First-principles data

- KBiSSe (R3m, No. 160), neutral selenium on the sulfur site (Se_S), calculated in a cell of 28 atoms: HSE mean radial shift ⟨Δr⟩ of the defect's first neighbours (negative if inward) 0.059 Å, maximum host-atom displacement 0.081 Å
- Co2PtNi9 (P-3m1): PBEsol+DMFT maximum PM-phase persistent d-shell moment 1.552 μ_B, maximum instantaneous local moment of a d shell 1.854 μ_B
- Cu4Ga3AlO8 (P-3m1, No. 164), substitutional nitrogen impurity at the oxygen site (N_O) (site 1 of 4), dopant: N, 12.5%: rev-vdW-DF2+U (remark: doubtful: the moment doesn't fit the electron count, so bands are partly filled on this k-mesh) net spin magnetic moment per cell 0.868 μ_B, maximum atom-resolved spin moment 0.401 μ_B
- SrGaSiH (P3m1, No. 156), (11-20) slab, film thickness 4.2 Å: GGA-PBEsol γ_surf 0.92 J/m2
- Zr8Au (I4/mmm, No. 139), (101) slab, film thickness 11.6 Å: r2SCAN+SOC γ_surf 1.71 J/m2
- cubic perovskite BaMoO3 (Pm-3m, No. 221), substitutional bromine impurity at the oxygen site (Br_O), substitution level 1/24: MS1 DOS near EF (about ±0.4 eV) 0.409 states/eV per atom
- ScTiN (Pnma, No. 62): GGA-PBEsol ΔEf -1.35 eV/atom
- Ru4Bi7Pb (Cm, No. 8): GGA-PBEsol cell volume per atom 23.6 Å³ per atom
- Sn2Si3C2Ge3 (C2, No. 5), substitutional indium impurity at the tin site (In_Sn), substitution level 1/6: MACE-MPA-0 (machine-learned potential) ΔE_sub 0.06 eV
- SrCa3Pt8 (Cm), Ba substituting for Ca (next to 1 Ca, 12 Pt and 3 Sr), 1 in 9: PET-OMat-S (machine-learned potential) ΔE_sub 0.72 eV
- SrCaPI (R3m, No. 160), neutral strontium monovacancy (V_Sr), calculated in a cell of 28 atoms: MS1 net spin magnetic moment per cell 2 μ_B, maximum atom-resolved spin moment 0.228 μ_B
- YIrZn (Cmcm, No. 63), (100) slab, film thickness 8.3 Å: r2SCAN+SOC (remark: doubtful: it includes the strain energy of another functional's geometry) γ_surf 1.50 J/m2
- RuRh2Pd (P4/mmm, No. 123): optB88-vdW calculated band gap 0.00 eV
- Sr3Au6Zn3AlGa2 (F222, No. 22): GGA-PBEsol ΔEf -0.55 eV/atom
- Hf2NbCN2 (I4mm, No. 107), substitutional tantalum impurity at the hafnium site (Ta_Hf) (next to 4 C and 2 N), substitution level 1/10: TM (remark: doubtful: it includes the strain energy of another functional's geometry) ΔE_sub 0.94 eV
- Ti2Pt3Zn2 (R-3m), (0001) surface, 19.9 Å film: r²SCAN γ_surf 0.95 J/m2
- RuCo3Ge3Si (R3, No. 146), neutral germanium on the ruthenium site (Ge_Ru), 32-atom host supercell, chemical potentials taken from the elemental phases: SevenNet-0 (machine-learned potential) formation enthalpy 2.08 eV
- MgTe (Imm2), neutral He interstitial, under +0.5% of biaxial strain in the (110) plane, 32-atom cell, Mg-rich: LAK (remark: doubtful: it includes the strain energy of another functional's geometry) formation enthalpy 0.34 eV
- Rh3Si (I4/mcm), (101) surface, 8.6 Å film: GGA-PBEsol γ_surf 2.28 J/m2
- AlBAs2 (P-4m2, No. 115), substitutional carbon impurity at the boron site (C_B), substitution level 1/8: r²SCAN calculated occupied-unoccupied gap 0.000 eV
- Sc2Cu4AlGa5 (Cmmm, No. 65): r²SCAN mean interatomic distance between gallium and its 8 nearest neighbouring atoms 2.537 Å
- YNi11Si (C2/m, No. 12), neutral silicon on the nickel site (Si_Ni) (next to 12 Ni, 1 Si and 1 Y), 26-atom host supercell, chemical potentials taken from the elemental phases: HSE (remark: doubtful: it includes the strain energy of another functional's geometry) formation enthalpy -0.56 eV
- AlBN2 (P-4m2, No. 115), (100) slab, film thickness 4.2 Å: HSE valence band maximum below the vacuum level 6.10 eV
- Al2CO (R-3m, No. 166): r²SCAN unit-cell parameter a 6.121 Å, lattice parameter c 29.21 Å
- LiSc2Ni (P4/mmm, No. 123): PBEsol+DMFT maximum PM-phase persistent d-shell moment 0.070 μ_B, maximum instantaneous local moment of a d shell 1.038 μ_B, quasiparticle mass enhancement 1/Z 1.069
- LaCuIn (P31m, No. 157), substitutional magnesium impurity at the indium site (Mg_In), substitution level 1/9: HSE12s DOS near EF (about ±0.4 eV) 0.612 states/eV per atom
- TaV5Si2 (P-4m2): MS1 cell volume per atom 13.5 Å³ per atom
- Cd2ZnS2Te (P3m1, No. 156), substitutional mercury impurity at the cadmium site (Hg_Cd) (next to 4 S), substitution level 1/8: HSE calculated largest energy gap near the Fermi level 0.464 eV, calculated occupied-unoccupied gap 0.464 eV
- In4AlN2As3 (R3m, No. 160): HSE DOS near EF (about ±0.2 eV) 0.094 states/eV per atom
- SrCu3Ge2 (C2/m), (100) surface, 21.3 Å film: BEEF-vdW DOS near EF (about ±0.2 eV) 0.468 states/eV per atom
- Ga4NP2As (Cm), (010) surface, 7.4 Å film: GGA-PBEsol γ_surf 0.69 J/m2
- SrIn2I4 (C2/m, No. 12), (100) slab, film thickness 6.1 Å: LDA valence band maximum below the vacuum level 5.92 eV